Computed values

Crystal	System	Theory	Remark	Result
H-elimination step cyclo[CCH(O)CH2CH2CHCHCH2CH2]* → cyclo[CCH(O)CH2CH2CCHCH2CH2]* + H* on an Rh(100) slab	-	r2SCAN+rVV10//rev-vdW-DF2	not checked against measurements	ΔE_r (each adsorbed species calculated separately) -0.35 eV
the reaction Ti(HN(CH3)2)CpN* → TiCpN* + HN(CH3)2* on N/Ti-terminated TiN(100)	-	r2SCAN+rVV10//rev-vdW-DF2	this method puts whole depositions too far uphill	ΔE_r (each adsorbed species calculated separately) -0.06 eV
amorphous Si3N4 surface bearing 4.3 fluorine atoms and 4.3 NH groups per square nanometer	etch step H(g) → H (on the site's neighbour N), with the surface's Si-N parted (the first reaction of H• near the Si-N back bond of (*N)2SiF2; once the site has reacted with 1 HF), near the site: one N that starts bonded to Si at 1.72, Si at 1.74 and Si at 1.77 Å, 1.16 nm² cell	rev-vdW-DF2//r2SCAN+rVV10	not checked against measurements; its edge-sharing tetrahedra may be unusually reactive; one patch of a glass that a learned potential made; one site of one small amorphous model; the surface is metastable, as it has a lower form	ΔE_rxn from isolated reactants to product -0.39 eV
decomposition of Zr(C2H4)I3* to ZrI3* + C2H4* on D0₂₃-structured (I4/mmm) ZrAl3(110) with Al termination	-	rev-vdW-DF2	this method puts whole depositions too far uphill	ΔE_r (each adsorbed species calculated separately) 0.36 eV
SiHI2* dissociation into SiI2* and H* on Si-terminated Mo3Si(110) with 14.8 preadsorbed F atoms per nm²	slab area 1.35 × 10⁻¹⁴ cm² per cell	r2SCAN+rVV10//rev-vdW-DF2	not checked against measurements; the surface itself rearranges; the layer rearranges into a higher form than its reference, and a lower one may exist; the layer rearranges into a lower form than its reference; the layer has a lower arrangement that the search missed; may include a further rebuilding of the surface	ΔE_r (each adsorbed species calculated separately) -0.29 eV
the reaction SiHI2* → SiHI* + I* on Si-terminated HfSi(210) (axes b < c < a)	-	r2SCAN+rVV10//rev-vdW-DF2	not checked against measurements; an adsorbate has partly split	ΔE_r (each adsorbed species calculated separately) -0.30 eV
Ge(100)-(2×1), with one H on each dimer atom	etch step F2(g) → 2 F (together on a further Ge), with the surface's Ge-Ge parted (the first reaction of F2 near the Ge-Ge dimer bond of (*Ge)2(*GeH)GeF), 1.28 nm² cell	RPBE//r2SCAN+rVV10	not checked against measurements	ΔE_rxn from isolated reactants to product -3.59 eV
the reaction Zn(C2H5)2F* + WOF3* → WO(C2H5)F3* + Zn(C2H5)F* on W(110)	-	rev-vdW-DF2	this method puts whole depositions too far uphill; an adsorbate has partly split	ΔE_r (each adsorbed species calculated separately) 0.12 eV
TeO2 in non-crystalline form	reaction Te-O + NH3 → Te-NH2 + H-O of one molecule with one Te-O bond, at one 1.84 Å bond picked for a low transition state, with the attacked Te bonded to 4 O, and the leaving O to 1 Te	r2SCAN+rVV10	this method missed its lab check on reaction energies; a learned potential made the glass; the attacked bond doesn't fully break	overall reaction energy from the free gas molecule and guest-free glass to the product (negative if downhill) 0.41 eV
reaction AlH(dmap)* → Al(dmap)* + H* on Al-terminated Ni2Al3(10-11)	dmap: 1-dimethylamino-2-propoxide	RPBE//rev-vdW-DF2	this method puts whole depositions too far uphill	ΔE_r (each adsorbed species calculated separately) -0.06 eV
α-cristobalite SiO2(101) with 4.9 single silanols per nm²	reaction O-H* + O-SiH3* → (O)2SiH2* + H2 (later ligand exchange; following O-H* + SiH3(NiPr2) → O-SiH3* + HNiPr2; the grafted Si is bonded to one O of the surface), 1.63 nm² cell	HSE06-D3(BJ)//r2SCAN+rVV10 with a CCSD(T) cluster correction	not checked against measurements	energy of reaction including desorption of the gaseous product -0.66 eV; ΔE to the adsorbed products (before desorption) -0.72 eV; gaseous product desorption energy 0.06 eV
decomposition of surface-bound ZnF2 to surface-bound ZnF and fluorine adatom on Pt(111)	-	optB88-vdW//rev-vdW-DF2	this method puts whole depositions too far uphill	ΔE_r (each adsorbed species calculated separately) 0.20 eV
a-Si2N2O slab carrying 1.7 NH2, 3.4 OH and 3.4 NH per nm² of surface	etch step (*N)(*O)2SiF + H2O(g) → (*O)2SiF(OH) + *NH (H2O breaking the Si-N back bond), Si centre, starting bond lengths Si–F 1.59 Å, Si–O 1.62 Å, Si–O 1.62 Å, Si–N 1.70 Å, 1.70 Å bond cleaved, surface area per cell 1.18 nm²	HSE06-D3(BJ)//r2SCAN+rVV10	not checked against measurements; its edge-sharing tetrahedra may be unusually reactive; one patch of a glass that a learned potential made; one site of one small amorphous model; the path runs on past a lower adduct; the surface is metastable, as it has a lower form	ΔE_rxn from isolated reactants to product -0.22 eV
BPSG oxide with atomic ratios B/Si = 3/14 and P/Si = 2/14 (simulation cell Si28B6P4O75)	reaction P-O + HBr → P-Br + H-O of one molecule with one P-O bond, selected P–O bond, r = 1.58 Å, low TS and product energy, P (attacked) bound to 4 O, O (leaving) bound to 1 P and 1 Si at 137° to the bond	r2SCAN on r2SCAN+rVV10 geometries	the same calculation in r2SCAN+rVV10 missed its lab check on reaction energies; the glass is a bond-switching model	overall reaction energy from the free gas molecule and guest-free glass to the product (negative if downhill) 0.23 eV
the reaction CoCl2* + SiI3* → CoCl* + SiClI3* on Co/Si-terminated CoSi2(110)	-	rev-vdW-DF2	this method puts whole depositions too far uphill	ΔE_r (each adsorbed species calculated separately) 0.27 eV
reaction cyclo[C(CH3)(Si)CHCHCHCH]* → (MeCp)* + Si* on Sc/Si-terminated ScSi(010) (axes c < a < b)	-	RPBE//rev-vdW-DF2	not checked against measurements	ΔE_r (each adsorbed species calculated separately) -1.67 eV
surface reaction cyclo[CH2CH2CHCHCHCHCHCH]* -> cyclo[CH2CHCHCHCHCHCHCH]* + H* on the (001) face of η2-CuAl, Al/Cu-terminated, in the b < c < a setting	-	r2SCAN+rVV10//rev-vdW-DF2	not checked against measurements	ΔE_r (each adsorbed species calculated separately) 0.48 eV
cleavage of hydrogen from surface-bound CH2C, with CHC and H both staying adsorbed, on NiAl(100) terminated by aluminum	-	r2SCAN+rVV10//rev-vdW-DF2	not checked against measurements	ΔE_r (each adsorbed species calculated separately) 0.01 eV
SiH3CH3* → SiH2CH3* + H* step on Si-terminated t-MoSi2(112) at a (CH3)3CN precoverage of 2.4 nm⁻²	slab area 1.65 × 10⁻¹⁴ cm² per cell	optB88-vdW//rev-vdW-DF2	not checked against measurements	ΔE_r (each adsorbed species calculated separately) -0.59 eV
the reaction Ir(MeCp)(cod)* + O* → Ir(cyclo[C(CH2)CHCHCHCH])(cod)* + OH* on Ir(100)	cod: 1,5-cyclooctadiene	RPBE//rev-vdW-DF2	this method puts whole depositions too far uphill; an adsorbate's ring lies on the surface, and has nearly left its metal	ΔE_r (each adsorbed species calculated separately) -2.01 eV
SiH2I2(ads) → SiH2I(ads) + I(ads) on tetragonal WSi2(112) (Si termination, Si precoverage 14.5 nm⁻²)	slab area 1.24 × 10⁻¹⁴ cm² per cell	r2SCAN+rVV10//rev-vdW-DF2	not checked against measurements; the surface itself rearranges; the layer rearranges into a lower form than its reference; an adsorbed state may be short-lived; the search may have missed a lower arrangement of the layer	ΔE_r (each adsorbed species calculated separately) -1.48 eV
reaction Si3H8* → SiH3SiHSiH3* + H* on Si-terminated IrSi(011) (axes b < a < c) precovered with 8.9 Cl per nm²	slab area 1.57 × 10⁻¹⁴ cm² per cell	RPBE//rev-vdW-DF2	not checked against measurements; the layer rearranges into a higher form than its reference, and a lower one may exist	ΔE_r (each adsorbed species calculated separately) 0.81 eV
ScF3(100) at its fivefold site	ligand transfer F* + AlCl(CH3)2 → Cl* + AlF(CH3)2, which hands Cl to a top Sc atom (originally bonded to 5 F; already with 2 Cl in place of as many F), 1.62 nm² cell	ωB97M-V//r2SCAN+rVV10	not checked against measurements; other bonds change too	net reaction energy including product desorption, relative to the separated reactants -0.31 eV; reaction energy from the separated reactants to the adsorbed products, before desorption -1.56 eV; E_des of the gaseous product 1.26 eV
otherwise clean Si(001)-2×1 with rebonded SB steps	reaction CH3* + H* → CH4(g) (recombinative desorption) at two neighbouring rebonded atoms at a step's foot (Ge-CH3 and Ge-H), 4.73 nm² cell	r2SCAN+rVV10	not checked against measurements; a structure isn't fully relaxed; the steps were kept buckled, though a level form with spins is lower in some methods	reaction energy, final state = products on the surface before desorption 1.11 eV